Ga2Al3BN6 (No. 146) was studied in PET-OMat-S (machine-learned potential), where its heat of formation equals -1.0 eV per atom.

Ir3Co (I4/mmm) (+2% uniaxial strain along [001]) was studied in OFR2, where its density of states within about 0.2 eV of the Fermi energy equals 1.131 states/eV per atom, its mean magnitude of the group velocity on the Fermi surface equals 4.328 10⁵ m/s, its spin polarization near E_F equals 1.78 % and its maximum atom-resolved spin moment equals 1.366 Bohr magnetons.

Ba5Al6 (No. 187) was studied in GGA-PBEsol, where its V/N equals 31 Å³/atom.

Within GW (G0W0 from r2SCAN), K3In2Br5 (I4/mmm) (-3.6% biaxial strain in the (100) plane) is found to have a calculated E_g of 2.6 eV.

Pd3Pt3Ge8 (No. 10) (P2/m order with 0% unlike pairs) was studied in r²SCAN, where its density of states within about 0.4 eV of the Fermi energy equals 0.337 states/eV per atom and its energy relative to the P2/m ordering with 100% unlike pairs equals 5.177 meV atom⁻¹.

Within EAM (force field), Co4PtNi4 (No. 139) is found to have a lowest zone-center optical phonon frequency (negative if imaginary) of 122.0 cm⁻¹.

Within HSE12s, GaSb2Se (No. 12) is found to have a calculated smallest valence-to-conduction band gap at the same k-point of 0.896 eV.

C22Cl14 (No. 12) was studied in rVV10, where its heat of formation equals 0.0 eV per atom.

Within PBEsol+D3(BJ), PbH3Br (No. 36) is found to have a heat of formation of 0.0 eV per atom.

Within r²SCAN, Nb2MoNi (No. 225) is found to have a D_calc of 9.044 g/cm3, a mean nearest-neighbour (NN) spacing of 2.728 angstrom, a cell length a of 6.300 angstrom and an average Nb-site bond length (8 nearest neighbors) of 2.728 angstrom.

Within vdW-DF3-opt2, In2PSb (No. 115) is found to have a density of states within about 0.2 eV of the Fermi energy of 0.409 states/eV per atom and a mean magnitude of the group velocity on the Fermi surface of 9.480 10⁵ m/s.

Within HSE, InAl3As4 (No. 139) is found to have a calculated E_g of 0.0 eV.

Within PBEsol+DMFT, TiSnPtSe6 (No. 146) (at 1 GPa) is found to have a calculated E_g of 0.0 eV.

C6H2F4O2 (No. 14) (+1% biaxial strain in the (010) plane) was studied in r2SCAN+D3(BJ), where its cell length a equals 6.609 angstrom, its lattice parameter b equals 4.652 angstrom, its cell parameter along the c axis equals 10.07 angstrom, its D_calc equals 2.066 g/cm3, its mean nearest-neighbour (NN) spacing equals 1.240 angstrom and its minimum distance from F to its nearest neighbors equals 1.338 angstrom.

InAl3N3As (No. 8) was studied in GGA-PBEsol, where its density of states within about 0.2 eV of the Fermi energy equals 0.178 states/eV per atom.

Sc2C3N6 (No. 167) (at 5 GPa) was studied in GGA-PBEsol, where its directionally averaged hole effective mass (harmonic mean) equals 1.307 m₀.